Simulation summary

| compound | symmetry | system | theory | remark | result | experiment |
|---|---|---|---|---|---|---|
| Sr<sub>3</sub>Y<sub>4</sub>O<sub>9</sub> | R3 | - | DFT (r2SCAN) | - | theoretical band gap 4.3 eV | - |
| chalcopyrite ZnGeN<sub>2</sub> | - | under biaxial strain of +1% in the (001) plane | PBE0 | - | theoretical smallest direct gap 3.587 eV | ZnGeN2 (Pna21): band gap 3.4 eV (vapor-liquid-solid grown, photoluminescence) |
| Al3AsSb2 | P3m1 | at 1 GPa | DD-PBE0 | - | theoretical band gap 0.9 eV | - |
| CsBa2TlI6 | R3 | - | r2SCAN+D4 | - | volume 55 Å³ per atom | - |
| Pb<sub>4</sub>ZnSSe<sub>4</sub> | R3m | - | SCAN+rVV10 | - | theoretical smallest direct gap 1.367 eV | - |
| FrInO<sub>2</sub> | I-42d | - | DFT (r2SCAN) | - | lattice constant a 6.394 Å; lattice constant c 8.566 Å; density 7.014 g/cm³; mean distance to the nearest neighbour 2.326 Å; shortest distance from O to its first shell of neighbours 2.061 Å; longest distance from O to its first shell of neighbours 2.061 Å | - |
| La<sub>3</sub>CoSn | Pm-3m | under biaxial strain of +1.6% in the (111) plane | DFT (r2SCAN) | - | volume 30 Å³ per atom | - |
| TiRu<sub>4</sub>Al<sub>3</sub> | I4/mmm | - | HSEsol | - | lowest optical phonon at the zone centre (negative if imaginary) 160.5 cm⁻¹ | - |
| CdRh<sub>2</sub>In | Fm-3m | - | DFT-LDA | - | formation energy -0.3 eV per atom | - |
| Sc2SiO2 | I4/mmm | - | hybrid DFT (HSE06) | - | volume 16 Å³ per atom | - |
| Ni₃AgN | #221 | +3% biaxial strain in the (001) plane | DFT (PBEsol) | without LO-TO splitting | highest zone-center phonon 647 cm⁻¹ | - |
| Pt<sub>2</sub>CuLi | Fm-3m | - | DFT (PBEsol) | - | density of states within about 0.2 eV of the Fermi level 0.772 states/eV per atom; mean Fermi velocity 3.668 10⁵ m/s; shear modulus (Hill average) 43.46 GPa; Young's modulus (Hill average) 120.5 GPa; elastic constant C11 188.9 GPa; elastic constant C12 169.9 GPa | - |